At the the Boltzmann equation for a metal (r²SCAN, scaled by Ziman's formula, with PBEsol's spin-orbit correction) level, Lu4Sb3Se (Cmmm) (spin-orbit: if heavy) shows a phonon-limited resistivity at 77 K from the Ziman formula (r2SCAN, including any spin-orbit correction) of 4.04 micro-ohm cm.